Task: estimate the PBEsol+DMFT result for AlB2-type CrB2.
Answer: maximum long-time d-shell magnetic moment in the paramagnetic phase 1.043 μ_B and largest instantaneous d-shell magnetic moment 2.144 μ_B

Q: What does HSEsol give for ordered In0.25Al0.75As0.25Sb0.75(010) [Cm] (4.3-Å-thick slab)?
A: The electron affinity (EA) is 3.56 eV.

Q: What does PET-OMAD-S (machine-learned potential) give for MoW8Ir3Pt3Al9 [P1]?
A: The formation energy per atom is -0.17 eV atom⁻¹.

Task: estimate the PBEsol result for a Bi substitutional on Cu in chalcopyrite CuInTe2 (on 1 of 8 sublattice sites) (remark: doubtful).
Answer: ΔE_sub 2.11 eV